Computed values

YAgSn2S4 (P2/m), -2% uniaxial strain along [001] by DFT (LDA) => calculated minimum direct band gap 0.670 eV
orthorhombic HfTi<sub>3</sub>CN (Amm2, No. 38) by optB88-vdW => average volume per atom 13.5 A^3/atom
rhombohedral PbZrO<sub>3</sub> (R-3, No. 148) by optB88-vdW (remark: doubtful: it relaxed to a cell whose proportions differ from the given one's by over 8%) => formation enthalpy -2.74 eV/atom
orthorhombic Rb<sub>4</sub>K<sub>2</sub>Au<sub>4</sub>BrCl (Imm2, No. 44) by mBEEF => calculated band gap 1.30 eV
tetragonal CdZnGe<sub>2</sub>Sb<sub>4</sub> (I-4, No. 82) by TM (remark: doubtful: it includes the strain energy of another functional's geometry) => formation enthalpy 0.10 eV/atom
monoclinic Pb<sub>3</sub>Sn<sub>3</sub>SeS<sub>5</sub> (Cm, No. 8), -0.75% (100) biaxial strain by DFT-PBEsol => strain-induced change in total energy 0.706 meV atom⁻¹, mean in-plane stress σ<sub>∥</sub> (positive = tensile) -0.593 GPa
trigonal InGa<sub>5</sub>P<sub>5</sub>Sb (P3m1, No. 156), -1.2% (0001) biaxial strain by DFT-r2SCAN (remark: without LO-TO splitting) => top zone-centre optical mode 384 1/cm
tetragonal LaZn<sub>3</sub>In (I4mm, No. 107) by SevenNet-l3i5 (machine-learned potential) (remark: without LO-TO splitting) => top zone-centre optical mode 177 1/cm
rhombohedral K<sub>4</sub>ZnSb<sub>2</sub> (R-3m, No. 166), -1% (10-10) biaxial strain by DFT-PBEsol => lowest zone-centre optic mode frequency (negative when imaginary) 23.73 1/cm
hexagonal BaCuSn (P-6m2, No. 187) by MS2 (remark: doubtful: it includes the strain energy of another functional's geometry) => formation enthalpy -0.39 eV/atom
tetragonal MoNi<sub>2</sub>Al (P4/mmm, No. 123), at the lattice parameters of MoRu<sub>2</sub>Al by vdW-DF-C09 => electronic density of states near the Fermi level (within about 0.2 eV) 1.102 states/eV per atom, ⟨v<sub>F</sub>⟩ 3.099 10⁵ m/s
K3SbTe3 (R3m) by DFT-r2SCAN (remark: doubtful) => average electronic part of the relative permittivity 5.046, direction-averaged n(0) 2.246
tetragonal Na<sub>2</sub>MgSnSe<sub>4</sub> (I-4, No. 82), under an applied pressure of 1.5 GPa by DFT-r2SCAN => lowest zone-centre optic mode frequency (negative when imaginary) 57.65 1/cm, average electronic part of the relative permittivity 4.767, direction-averaged n(0) 2.183, optical anisotropy Δn (n<sub>e</sub> − n<sub>o</sub>) -0.032
YMoGe (P4/nmm) by DFT-r2SCAN (remark: doubtful) => electronic density of states near the Fermi level (within about 0.2 eV) 0.581 states/eV per atom
trigonal RbPbIrH<sub>6</sub> (P3m1, No. 156) by TASK => average electron effective mass 0.79 m₀
wurtzite BeSe, +3% (11-20) biaxial strain by DFT-r2SCAN => lattice parameter a 3.714 Å, c lattice constant 6.191 Å, density 4.037 g/cm^3, mean nearest-neighbour distance 2.252 Å, shortest center-to-vertex distance in the Se coordination polyhedron 2.252 Å, longest Se–neighbour distance in the first coordination sphere 2.307 Å; vs observed: unstrained BeSe (sphalerite, F-43m): density 4.315 g/cm³